Calculated properties

At the r²SCAN+rVV10 level, the (201) surface of NbIr in P4/mmm shows a work function of 4.42 eV.
At the DFT (r2SCAN) level, Y3IrO6 in R-3 shows an electronic permittivity by r2SCAN of 4.55.
At the DFT (r2SCAN) level, ZnSc₆S₄ in No. 12 shows a shear modulus of 49 GPa and a Young's modulus of 123 GPa.
According to r²SCAN+rVV10, Al₂GeTe in No. 122 has an elongation of the equilibrium shape of 1.07, a flatness of the equilibrium shape of 1, a share of the equilibrium shape on its main form of face of 41 %, a mean surface energy of the equilibrium shape of 0.84 J/m², a formation energy of a 5 nm particle of -0.074 eV per atom and a sphericity of the equilibrium shape of 0.95.
According to r²SCAN+U, ferropseudobrookite (FeTi₂O₅) has a density of 4.14 g/cm³ and an energy above competing phases of 2 meV/atom.
According to DFT (r2SCAN), Ba₆Pd in No. 62 has a volume of 59.7 Å³/atom.
At the DFT-PBEsol level, Li₃Cu₆Al in No. 11 shows a formation energy of -0.06 eV/atom.
At the DFT (r2SCAN) level, NbRuB in No. 63 shows a shear modulus of 138 GPa and a Young's modulus of 352 GPa.